Simulation summary

Compound  Case  Method  Remark  NQCC C_Q for ¹⁷O [MHz]
amorphous form of InGaZnO4  O atom (bonded to 2 Ga and 2 Zn; 2.69 Å from the defect) at interstitial H (charge -1; as H on metal; nearest metals Ga at 1.6 Å, In at 2.5 Å, In at 2.8 Å, In at 3.1 Å and Ga at 3.2 Å)  HSE06 on r²SCAN geometries  such values missed their lab check; a learned potential made the glass; usually not the lowest form at this charge  4.25